transition-state theory on rev-vdW-DF2//r²SCAN+rVV10 run on a-SiO2 (4.1 OH/nm²), tricarbonyl(trimethylenemethane)ruthenium adsorbed on a full inhibitor layer of benzotriazole (bound by benzotriazole + OH* → C6H4N3* + H2O; 2.1 per nm²), lateral cell area: 1.45 nm² (remark: not checked against measurements; one patch of a glass that a learned potential made; the slab has a lower form; with estimated vibrations) finished: Arrhenius activation energy of molecular desorption (250 °C) = 0.60 eV, log10 of the rate constant of molecular desorption in s⁻¹ (150 °C) = 10.4, log10 of the rate constant of molecular desorption in s⁻¹ (250 °C) = 11.8, log10 of the rate constant of molecular desorption in s⁻¹ (350 °C) = 12.7
transition-state theory on rev-vdW-DF2//r²SCAN+rVV10 run on amorphous Si3N4 with 4.3 NH2 and 4.3 NH per nm², (cyclopentadienyl)tris(dimethylamido)hafnium adsorbed on a full inhibitor layer of 1,2,4-triazole (bound by triazole + NH2* → C2H2N3* + NH3; 3.4 per nm²), less one molecule per cell,, 1.16 nm² cell (remark: not checked against measurements; one patch of a glass that a learned potential made; the slab has a lower form; with estimated vibrations) finished: Arrhenius activation energy of molecular desorption (250 °C) = 0.95 eV, log10 of the rate constant of molecular desorption in s⁻¹ (150 °C) = 7.7, log10 of the rate constant of molecular desorption in s⁻¹ (250 °C) = 9.9, log10 of the rate constant of molecular desorption in s⁻¹ (350 °C) = 11.4
transition-state theory on r²SCAN+rVV10 run on Ru (0001), bare, tetrakis(tert-butoxo)hafnium adsorbed on a full inhibitor layer of bis(dimethylamino)dimethylsilane (bound by SiMe2(NMe2)2 → SiC6H17N2* + ½ H2; 1.9 per nm²), lateral cell area: 1.57 nm² (remark: not checked against measurements; with estimated vibrations) finished: Arrhenius activation energy of molecular desorption (250 °C) = 0.82 eV, log10 of the prefactor of molecular desorption in s⁻¹ (250 °C) = 20.8, log10 of the rate constant of molecular desorption in s⁻¹ (150 °C) = 11.0, log10 of the rate constant of molecular desorption in s⁻¹ (250 °C) = 12.9
transition-state theory on r²SCAN+rVV10 run on a-Al2O3 (7.2 OH/nm²), (dimethylamino)trimethylsilane adsorbed, lateral cell area: 1.11 nm² (remark: not checked against measurements; one patch of a glass that a learned potential made; the slab has a lower form) finished: Arrhenius activation energy of molecular desorption (250 °C) = 1.03 eV, log10 of the prefactor of molecular desorption in s⁻¹ (250 °C) = 20.1, log10 of the rate constant of molecular desorption in s⁻¹ (150 °C) = 7.9, log10 of the rate constant of molecular desorption in s⁻¹ (250 °C) = 10.2, log10 of the rate constant of molecular desorption in s⁻¹ (350 °C) = 11.8, log10 of the rate constant of molecular desorption in s⁻¹ (450 °C) = 12.9